Calculated properties

Ta2Nb4C3N3 (P-3m1), S substituting for N (next to 6 Ta), 1 in 12 by SevenNet-l3i5 (machine-learned potential) -> substitution energy E_sub 1.5 eV
zinc-blende ZnS, Zn-site Pd (PdZn), substituted fraction x = 1/16 by vdW-DF-C09 (remark: doubtful: it includes the strain energy of another functional's geometry) -> substitution energy E_sub 2.8 eV
tetragonal Mg₂Ag₂In (P4/mbm), In-site Sn (SnIn), substituted fraction x = 1/6 by r2SCAN -> substitution energy E_sub 0.3 eV
SrCu2SiS4 (I-42m), Sb substituting for Si, 1 in 4 by PBEsol -> substitution energy E_sub 3.0 eV
orthorhombic Pt₈In₂P (Cmmm), In-site Ge (GeIn), substituted fraction x = 1/6 by HSE06 (remark: doubtful: it includes the strain energy of another functional's geometry) -> substitution energy E_sub 0.7 eV
trigonal MgZn₃S₂Se₂ (P3m1), Zn-site Al (AlZn) (site 4 of 6), substituted fraction x = 1/18 by PBEsol (remark: doubtful) -> substitution energy E_sub 0.8 eV
monoclinic PtNiCu₃ (C2), Ni-site Fe (FeNi), substituted fraction x = 1/7 by PET-OMat-S (machine-learned potential) -> substitution energy E_sub 0.2 eV
D019 Fe₃Ga, Fe-site Mn (MnFe), substituted fraction x = 1/18 by PBEsol -> substitution energy E_sub 0.2 eV
hexagonal LaPdNi₃B (P6/mmm), Ni-site Mn (MnNi), substituted fraction x = 1/18 by PBEsol -> substitution energy E_sub 0.9 eV
trigonal TaWSSe₃ (P3m1), W-site Sc (ScW) (next to 6 Se), substituted fraction x = 1/6 by PET-MAD-S 1.6 (machine-learned potential) (remark: doubtful: it includes the strain energy of another functional's geometry) -> substitution energy E_sub -1.4 eV
V₂AlC MAX phase, vanadium-site Ti (Ti_V), substituted fraction x = 1/16 by OFR2 (remark: doubtful: it includes the strain energy of another functional's geometry) -> substitution energy E_sub -0.4 eV
monoclinic CdZnSiO₄ (Cm), Zn-site Sb (SbZn) (3-fold site), substituted fraction x = 1/4 by PBEsol+D3(BJ) (remark: doubtful: it includes the strain energy of another functional's geometry) -> substitution energy E_sub 1.9 eV
orthorhombic Y₆PdCu₅ (Cmmm), Cu-site Pt (PtCu) (site 2 of 3), substituted fraction x = 1/15 by BEEF-vdW (remark: doubtful: it includes the strain energy of another functional's geometry) -> substitution energy E_sub -2.0 eV
monoclinic GaAl₃P₂Sb₂ (Cm), P-site Si (SiP) (next to 2 Al and 2 Ga), substituted fraction x = 1/12 by r2SCAN (remark: doubtful) -> substitution energy E_sub 1.7 eV
cubic Cu₃AsS₄ (P-43m), As-site Pb (PbAs), substituted fraction x = 1/4 by r2SCAN -> substitution energy E_sub -0.5 eV
tetragonal Hf₂NbCN₂ (I4mm), Hf-site Zr (ZrHf) (next to 4 C and 2 N), substituted fraction x = 1/10 by SCAN (remark: doubtful: it includes the strain energy of another functional's geometry) -> substitution energy E_sub 0.1 eV
hexagonal Nb₅BSi₃ (P6₃/mcm), B-site Al (AlB), substituted fraction x = 1/4 by r2SCAN -> substitution energy E_sub 2.4 eV
Ni3In (P63/mmc), Au substituting for Ni, 1 in 18 by HSE06 (remark: doubtful: the cells may differ in a second way, such as a distortion that only some of them made, so their differences needn't come from the stated change) -> substitution energy E_sub -0.4 eV
hexagonal ZrNi₃Ge₂ (P6₃/mmc), Zr-site Ti (TiZr), substituted fraction x = 1/6 by OFR2 (remark: doubtful: it includes the strain energy of another functional's geometry) -> substitution energy E_sub 0.9 eV
hexagonal BaNiO₃ (P6₃mc), Ba-site Cs (CsBa), substituted fraction x = 1/6 by HSE06 (remark: doubtful: it includes the strain energy of another functional's geometry) -> substitution energy E_sub 6.2 eV
α-Cu₃V₂O₈, vanadium-site Te (Te_V), substituted fraction x = 1/4 by HSE06 (remark: doubtful: it includes the strain energy of another functional's geometry) -> substitution energy E_sub 6.9 eV
pyrite-type CdO₂, O-site N (NO), substituted fraction x = 1/16 by PBEsol -> substitution energy E_sub 2.4 eV
cubic Fe₂Al₃Si (Fd-3m), Fe-site Sn (SnFe), substituted fraction x = 1/8 by MACE-MPA-0 (machine-learned potential) -> substitution energy E_sub 3.4 eV
monoclinic Gd₃CI₃ (P2₁/m), Gd-site Y (YGd) (3-fold site), substituted fraction x = 1/12 by PBEsol -> substitution energy E_sub 0.0 eV
rhombohedral Mo₃Se₄ (R-3), Mo-site W (WMo), substituted fraction x = 1/12 by PBEsol -> substitution energy E_sub 0.4 eV
Sc2C (P-3m1), B substituting for C, 1 in 9 by PET-OMat-S (machine-learned potential) -> substitution energy E_sub 1.3 eV
D019 Ti₃Al, Al-site Mg (MgAl), substituted fraction x = 1/6 by r2SCAN -> substitution energy E_sub 1.9 eV
HfTa₂TiSe₈, Se-site P (PSe) (site 1 of 8) in a sheet, substituted fraction x = 1/32 by PBEsol -> substitution energy E_sub 1.1 eV
C11b Cr₂Al (I4/mmm), Cr-site Au (AuCr), substituted fraction x = 1/18 by r²SCAN+rVV10 -> substitution energy E_sub 0.4 eV
rhombohedral Cu₂CoTi₃S₈ (R-3m), S-site As (AsS) (next to 1 Cu and 3 Ti), substituted fraction x = 1/16 by PBEsol -> substitution energy E_sub 1.8 eV
infinite-layer BaCuO₂, O-site N (NO), substituted fraction x = 1/16 by SevenNet-l3i5 (machine-learned potential) -> substitution energy E_sub 4.1 eV
delafossite CuInO₂, In-site Pt (PtIn), substituted fraction x = 1/7 by vdW-DF3-opt1 -> substitution energy E_sub 3.7 eV